DFT results

compound, space group, method, frequency increase Δω of the highest Raman mode on a linear contraction of 1% [cm⁻¹]
orthorhombic rhodium beryllium silicide (Rh₄BeSi₂), Pnma, r²SCAN, 22.3
tetragonal platinum beryllium silicide (Pt₅BeSi₂), P4/nmm, r²SCAN, 22.7
orthorhombic nickel germanide (Ni₃Ge₂), Pnma, r²SCAN, 18.7
Os4Si3, Pnma, GGA-PBEsol, 21.4
tetragonal Ni₅Si₂B, I4/mcm, r²SCAN, 29.6